BaLaI4 in C2/c by r2SCAN => density 5.14 g/cm³, energy above the convex hull of competing phases -1 meV per atom, energy of cohesion 3.71 eV/atom, DOS at the Fermi level 0.02 per eV per atom
ScMoIBr5 in Pmma by r²SCAN+U+rVV10 => maximum local moment m_max 2.28 μB, magnetization 0.00 T, energy by which FM order is favored over the best competing order -119 meV per magnetic atom
LaRh2As2 in P4/nmm by r2SCAN => formation energy -1.07 eV/atom
Cs3NiO2(O2) in P-1 by r²SCAN+U => maximum local moment m_max 0.74 μB, magnetization 0.06 T, energy by which FM order is favored over the best competing order 16 meV per magnetic atom
LiNiCoF6 in P4_2nm by r²SCAN+U fit to orders => magnon bandwidth W from a fit to the energies of magnetic configurations 41 meV, Curie-Weiss temperature from energy mapping -108 K, spin-wave speed c from a spin model fitted to the energies of magnetic orderings 5.5 km/s, mean-field T_N from exchange constants fitted to magnetic orderings 158 K
KVAs in P4/nmm by r2SCAN => magnetization M 0.00 μ_B/atom
inverse spinel CuFe2O4 in Imma by r2SCAN => density 5.42 g/cm³, energy above the convex hull of competing phases 24 meV per atom, energy of cohesion 4.91 eV/atom; vs expt.: CuFe2O4 (spinel): density = 5.42 g/cm³ (293 K)
KCaF3 in R-3c by r²SCAN0 => V/N 16.6 Å3/atom
YIr2BeB in F222 by PBE => formation energy -0.69 eV/atom
Cs2K2AuBi in P-6m2 by HSE06 => theoretical electronic band gap 1.15 eV
cubic Na3PSe4 in I-43m by DD-RSH-CAM with spin-orbit coupling => theoretical electronic band gap 2.75 eV
cubic Ti3Sb, double counting: fixed, kelvin: 600 by PBEsol+DMFT at 600 K with a fixed double counting, paramagnetic => energy gap from paramagnetic DMFT 0.0 eV, m*/m_DFT from DMFT 1.3, Sommerfeld parameter γ per f.u. in dynamical mean-field theory (DMFT) 23.1 mJ/(mol K²), largest PM-state long-lived site magnetic moment along one axis calculated with DMFT 0.3 μB, largest equal-time local moment along one axis in DMFT 1.70 μB; vs expt.: Ti3Sb (A15, Pm-3n): band gap = 0 eV (a metal, no gap)